According to r2SCAN, Ir3Ga2Al (space group P4/mmm) (+0.75% biaxial strain in the (001) plane) (remark: doubtful: the average over energy may be far from the value at the Fermi level itself, and can even change the other way) has an average DOS within approximately ±0.2 eV of the Fermi level of 0.409 states/eV per atom.

At the LDA level, Nb3Au2 (space group I4/mmm) shows a calculated band gap of 0.00 eV.

According to PET-OMAD-S (machine-learned potential), LaAl2SiSn (space group P3m1) has a K_0 of 65 GPa.

According to SG4, Mg5ZnTe6 (space group P-31m) (uniaxial [0001] strain of +2%) has a frequency of the lowest Γ-point optical mode (negative values denote imaginary frequencies) of 50.19 cm-1.